Q: What does HSE06 give for Sr2ZrSnO6 [C2/m]?
A: The effective mass of electrons is 0.51 m_0.

Task: estimate the r²SCAN result for YbNi2As2 [I4/mmm] ((100) in-plane biaxial strain of +2%).
Answer: E_strained − E_unstrained 8.133 meV/atom and avg. in-plane stress (+ = tension) 3.923 GPa

Task: estimate the WC result for HfPd2Te3Se3 [P3m1] (on the lattice of PtPd2Te3Se3).
Answer: DOS within ~0.2 eV of EF 0.506 states/eV per atom

Task: estimate the r²SCAN result for PtAu4Li4 [I4/mmm].
Answer: DOS within ~0.2 eV of EF 0.231 states/eV per atom

Q: What does PET-OMat-S (machine-learned potential) give for Na2MnSiSe4 [P-4]?
A: The volume is 27.2 Å³ per atom.

Task: estimate the SCAN+rVV10 result for In7P5As2 [I-4m2].
Answer: harmonic mean of the directional hole effective masses 0.111 m_0

Task: estimate the r²SCAN result for Pb7Si2C3 [P3m1].
Answer: DOS within ~0.4 eV of EF 0.373 states/eV per atom

Q: What does PBEsol0 give for LaHfSbO6 [P312] ((11-20) in-plane biaxial strain of +1%)?
A: The calculated direct band gap is 5.843 eV and the median energy of optical excitations is 11.38 eV.

Task: estimate the r²SCAN result for Cr3Sn [Pm-3n] (on the lattice of Mo3Sn).
Answer: mean NN distance 2.624 Å and mean bond length between the Cr site and its 14 nearest neighbours 2.963 Å

Task: estimate the SevenNet-0 (machine-learned potential) result for Mg2AgO6I [R3] (R3-ordered, unlike-pair fraction 88%).
Answer: elastic modulus C44 19.31 GPa, maximum zone-centre phonon frequency ω_max of the modelled cell 635.6 cm-1, energy measured from that of the R3 ordering with an unlike-pair fraction of 100% 14.05 meV/atom, νH 0.347, longitudinal wave speed cL in a polycrystal 5.287 km s⁻¹ and polycrystalline shear wave velocity 2.562 km s⁻¹

Q: What does HSE06 give for TiO [P-62m]?
A: The DOS within ~0.2 eV of EF is 0.063 states/eV per atom.

Task: estimate the PET-OMAD-S (machine-learned potential) result for ordered Mo3Sn0.5Si0.5 [P4/mmm].
Answer: G_VRH 45.92 GPa, E_Hill 128.9 GPa, elastic modulus C11 279.9 GPa, elastic modulus C12 194.8 GPa, elastic modulus C13 196.4 GPa and elastic modulus C33 272.1 GPa

Q: What does SevenNet-0 (machine-learned potential) give for HfZrIr2Co2In2 [P-4m2] (-0.8% biaxial strain in the (001) plane)?
A: The volume is 16.6 Å³ per atom.

Q: What does TM give for SrCu2GeSb2 [P-3m1]?
A: The DOS within ~0.2 eV of EF is 0.128 states/eV per atom.

Q: What does HSE06 give for ZnSnSb2 [I-42d] (-2% biaxial strain in the (110) plane)?
A: The calculated direct band gap is 0.518 eV, the E_strained − E_unstrained is 8.009 meV/atom and the avg. in-plane stress (+ = tension) is -2.060 GPa.
Experiment gives unstrained ZnSnSb2 (chalcopyrite, I-42d) a band gap of 0.4 eV (298 K).

Q: What does vdW-DF give for Au2CdSiSe4 [Pmn21]?
A: The calculated E_gap is 0.98 eV.